Task: estimate the DFT-r2SCAN result for As1 Cd1 N1 Si1 (No. 24).
Answer: formation energy -0.3 eV atom⁻¹

Task: estimate the r2SCAN+SOC result for Be2 Cd1 Se5 Zn2 (No. 160) (remark: doubtful: it includes the strain energy of another functional's geometry).
Answer: formation energy -0.8 eV atom⁻¹

Task: estimate the PET-OMAD-S (machine-learned potential) result for Hf1 Pt1 Si1 (No. 216).
Answer: formation energy -1.0 eV atom⁻¹

Task: estimate the DFT-r2SCAN result for Ba1 Cu2 P4 (No. 70).
Answer: formation energy -0.4 eV atom⁻¹

Task: estimate the r2SCAN+D3(BJ) result for Bi2 S2 Te1 (No. 12).
Answer: formation energy -0.4 eV atom⁻¹

Task: estimate the DFT (LDA) result for ordered Ba0.5Ca0.5Se0.5S0.5 (No. 1).
Answer: formation energy -2.1 eV atom⁻¹

Task: estimate the DFT-PBEsol result for N3 W1 Y1 (No. 63).
Answer: formation energy -1.1 eV atom⁻¹

Q: What does DFT-HSE06 give for Al1 Au1 Sc2 (No. 123)?
A: The formation energy is -0.7 eV atom⁻¹.

Q: What does DFT-PBEsol give for Al1 Mg3 O6 Sc1 (No. 160)?
A: The formation energy is -3.0 eV atom⁻¹.

Task: estimate the MACE-MPA-0 (machine-learned potential) result for Mg1 Pt1 Ti1 Zn1 (No. 216).
Answer: formation energy -0.6 eV atom⁻¹

Q: What does PET-OMat-S (machine-learned potential) give for Pd1 Pt2 Sc2 Zr1 (No. 15)?
A: The formation energy is -1.0 eV atom⁻¹.

Q: What does DFT-r2SCAN give for C4 Cr1 (No. 128)?
A: The formation energy is 0.8 eV atom⁻¹.

Task: estimate the DFT-PBEsol result for niobium monotelluride (No. 194).
Answer: formation energy -0.2 eV atom⁻¹

Task: estimate the WC result for ordered Mg0.5Cd0.5O (No. 166) (remark: doubtful: it includes the strain energy of another functional's geometry).
Answer: formation energy -1.9 eV atom⁻¹

Q: What does MACE-MPA-0 (machine-learned potential) give for Hf1 Zr2 (No. 139)?
A: The formation energy is 0.0 eV atom⁻¹.

Q: What does MACE-MPA-0 (machine-learned potential) give for Cr1 Ru1 Ta1 Zr1 (No. 99)?
A: The formation energy is -0.2 eV atom⁻¹.

Q: What does rMS-RPBEl give for Ni5 V1 (No. 216)?
A: The formation energy is 0.0 eV atom⁻¹.

Task: estimate the DFT (LDA) result for InAl2P2N (Imm2).
Answer: formation energy -0.6 eV atom⁻¹

Task: estimate the MS2 result for C1 Pd1 V2 (No. 160) (remark: doubtful: it includes the strain energy of another functional's geometry).
Answer: formation energy -0.4 eV atom⁻¹

Q: What does mBEEF give for Rh4 Ti1 (No. 87) (remark: doubtful: it includes the strain energy of another functional's geometry)?
A: The formation energy is -0.5 eV atom⁻¹.

Q: What does PBEsol+D3(BJ) give for barium trisulfide (No. 41)?
A: The formation energy is -1.3 eV atom⁻¹.

Task: estimate the DFT-r2SCAN result for As1 Ga4 N1 P1 Sb1 (No. 82).
Answer: formation energy -0.3 eV atom⁻¹

Task: estimate the MACE-MPA-0 (machine-learned potential) result for tungsten diboride (No. 59).
Answer: formation energy -0.3 eV atom⁻¹

Task: estimate the DFT-r2SCAN result for ordered ZnSe0.8Te0.2 (No. 12).
Answer: formation energy -0.5 eV atom⁻¹